Simulation summary

reaction Ir(acac)(CO)2* → Ir(CH3C(O)CC(CH3)O)(CO)2* + H* on Ir(211) precovered with 5.5 H per nm², 1.82 nm² cell, acac: acetylacetonate
functional: harmonic transition-state theory on optB88-vdW//rev-vdW-DF2
remark: the same calculation in rev-vdW-DF2 missed its lab check on clean surfaces' barriers; the barrier may be far too high, as the path may not begin at the reactant's lowest pose; may be too fast, as any rise to the separated fragments isn't counted
log₁₀ of the reaction probability per gas-surface collision at 300 °C, without blocking by the layer: 0.0